## Ba<sub>4</sub>RhAgZn<sub>2</sub> (P-6m2, #187)
r2SCAN results
transition temperature T<sub>c</sub> calculated with μ* set to 0.10: 0.00 K
transition temperature T<sub>c</sub> calculated with μ* set to 0.16: 0.00 K

## Cu<sub>2</sub>AlS<sub>3</sub> (Imm2, #44)
r2SCAN results
transition temperature T<sub>c</sub> calculated with μ* set to 0.10: 0.00 K
transition temperature T<sub>c</sub> calculated with μ* set to 0.16: 0.00 K

## ZnAl<sub>3</sub> (R-3m, #166)
r2SCAN results
transition temperature T<sub>c</sub> calculated with μ* set to 0.10: 1.5 K
transition temperature T<sub>c</sub> calculated with μ* set to 0.16: 0.29 K

## Pt<sub>5</sub>AgP (P4/mmm, #123)
PBEsol + spin-orbit coupling results
transition temperature T<sub>c</sub> calculated with μ* set to 0.10: 1.2 K
transition temperature T<sub>c</sub> calculated with μ* set to 0.16: 0.33 K

## Mg<sub>2</sub>Ru<sub>5</sub>B<sub>4</sub> (Pbam, #55)
PBEsol results
transition temperature T<sub>c</sub> calculated with μ* set to 0.10: 0.00 K
transition temperature T<sub>c</sub> calculated with μ* set to 0.16: 0.00 K

## A15 W3Si (Pm-3n)
PBEsol + spin-orbit coupling results
transition temperature T<sub>c</sub> calculated with μ* set to 0.10: 1.6 K
transition temperature T<sub>c</sub> calculated with μ* set to 0.16: 0.39 K

## rock-salt ZrC (Fm-3m)
r2SCAN results
transition temperature T<sub>c</sub> calculated with μ* set to 0.10: 0.00 K
transition temperature T<sub>c</sub> calculated with μ* set to 0.16: 0.00 K

## HfB<sub>12</sub> (Fm-3m, #225)
PBEsol + spin-orbit coupling results
transition temperature T<sub>c</sub> calculated with μ* set to 0.10: 5.1 K
transition temperature T<sub>c</sub> calculated with μ* set to 0.16: 2.6 K

## Sc8As4PS3 (R-3m)
r2SCAN results
transition temperature T<sub>c</sub> calculated with μ* set to 0.10: 0.00 K
transition temperature T<sub>c</sub> calculated with μ* set to 0.16: 0.00 K

## TaNbC<sub>2</sub> (P4/mmm, #123)
r2SCAN results
transition temperature T<sub>c</sub> calculated with μ* set to 0.10: 17 K
transition temperature T<sub>c</sub> calculated with μ* set to 0.16: 11 K

## Li2PtIn (F-43m)
r2SCAN results
transition temperature T<sub>c</sub> calculated with μ* set to 0.10: 0.44 K
transition temperature T<sub>c</sub> calculated with μ* set to 0.16: 0.00 K

## Sc<sub>2</sub>Zn<sub>5</sub>Al (Amm2, #38)
r2SCAN results
transition temperature T<sub>c</sub> calculated with μ* set to 0.10: 0.63 K
transition temperature T<sub>c</sub> calculated with μ* set to 0.16: 0.00 K

## ZrSn<sub>2</sub> (Fddd, #70)
PBEsol + spin-orbit coupling results
transition temperature T<sub>c</sub> calculated with μ* set to 0.10: 0.00 K
transition temperature T<sub>c</sub> calculated with μ* set to 0.16: 0.00 K

## Zr<sub>2</sub>Al<sub>4</sub>C<sub>5</sub> (R-3m, #166)
r2SCAN results
transition temperature T<sub>c</sub> calculated with μ* set to 0.10: 0.10 K
transition temperature T<sub>c</sub> calculated with μ* set to 0.16: 0.00 K

## CuGeAsTe (R3m, #160)
r2SCAN results
transition temperature T<sub>c</sub> calculated with μ* set to 0.10: 0.00 K
transition temperature T<sub>c</sub> calculated with μ* set to 0.16: 0.00 K

## ScHfB<sub>4</sub> (P6/mmm, #191)
r2SCAN results
transition temperature T<sub>c</sub> calculated with μ* set to 0.10: 0.00 K
transition temperature T<sub>c</sub> calculated with μ* set to 0.16: 0.00 K

## Zr2Mo2C3 (C2/m)
r2SCAN results
transition temperature T<sub>c</sub> calculated with μ* set to 0.10: 3.3 K
transition temperature T<sub>c</sub> calculated with μ* set to 0.16: 0.99 K

## CaIr<sub>2</sub>Si<sub>2</sub> (I4/mmm, #139)
PBEsol + spin-orbit coupling results
transition temperature T<sub>c</sub> calculated with μ* set to 0.10: 0.00 K
transition temperature T<sub>c</sub> calculated with μ* set to 0.16: 0.00 K

## La<sub>5</sub>Sb<sub>3</sub>Br (P6<sub>3</sub>/mcm, #193)
PBEsol + spin-orbit coupling results
transition temperature T<sub>c</sub> calculated with μ* set to 0.10: 0.00 K
transition temperature T<sub>c</sub> calculated with μ* set to 0.16: 0.00 K

## Ti<sub>2</sub>Ge<sub>3</sub>Si (Pmma, #51)
r2SCAN results
transition temperature T<sub>c</sub> calculated with μ* set to 0.10: 0.00 K
transition temperature T<sub>c</sub> calculated with μ* set to 0.16: 0.00 K

## TaRu<sub>3</sub> (Pm-3m, #221)
r2SCAN results
transition temperature T<sub>c</sub> calculated with μ* set to 0.10: 8.0 K
transition temperature T<sub>c</sub> calculated with μ* set to 0.16: 4.6 K

## YAuSn (P6<sub>3</sub>mc, #186)
PBEsol + spin-orbit coupling results
transition temperature T<sub>c</sub> calculated with μ* set to 0.10: 0.00 K
transition temperature T<sub>c</sub> calculated with μ* set to 0.16: 0.00 K

## AlB2-type HfB2 (P6/mmm)
PBEsol + spin-orbit coupling results
transition temperature T<sub>c</sub> calculated with μ* set to 0.10: 0.00 K
transition temperature T<sub>c</sub> calculated with μ* set to 0.16: 0.00 K

## PaAs (Fm-3m)
PBEsol + spin-orbit coupling results
transition temperature T<sub>c</sub> calculated with μ* set to 0.10: 0.00 K
transition temperature T<sub>c</sub> calculated with μ* set to 0.16: 0.00 K

## ScTe (P6<sub>3</sub>/mmc, #194)
r2SCAN results
transition temperature T<sub>c</sub> calculated with μ* set to 0.10: 0.38 K
transition temperature T<sub>c</sub> calculated with μ* set to 0.16: 0.00 K

## ScOsGe (P-62m, #189)
r2SCAN results
transition temperature T<sub>c</sub> calculated with μ* set to 0.10: 0.30 K
transition temperature T<sub>c</sub> calculated with μ* set to 0.16: 0.00 K

## PdBi (P6<sub>3</sub>/mmc, #194)
r2SCAN results
transition temperature T<sub>c</sub> calculated with μ* set to 0.10: 0.68 K
transition temperature T<sub>c</sub> calculated with μ* set to 0.16: 0.16 K

## La<sub>4</sub>RhIn<sub>12</sub> (Im-3m, #229)
r2SCAN results
transition temperature T<sub>c</sub> calculated with μ* set to 0.10: 0.00 K
transition temperature T<sub>c</sub> calculated with μ* set to 0.16: 0.00 K

## YMgPd (P-62m, #189)
r2SCAN results
transition temperature T<sub>c</sub> calculated with μ* set to 0.10: 3.6 K
transition temperature T<sub>c</sub> calculated with μ* set to 0.16: 1.8 K

## MoNi<sub>4</sub> (I4/m, #87)
r2SCAN results
transition temperature T<sub>c</sub> calculated with μ* set to 0.10: 0.17 K
transition temperature T<sub>c</sub> calculated with μ* set to 0.16: 0.00 K

## Hf2Ag (I4/mmm)
PBEsol + spin-orbit coupling results
transition temperature T<sub>c</sub> calculated with μ* set to 0.10: 0.00 K
transition temperature T<sub>c</sub> calculated with μ* set to 0.16: 0.00 K

## Nb<sub>7</sub>Ru (I4/mmm, #139)
r2SCAN results
transition temperature T<sub>c</sub> calculated with μ* set to 0.10: 2.3 K
transition temperature T<sub>c</sub> calculated with μ* set to 0.16: 0.67 K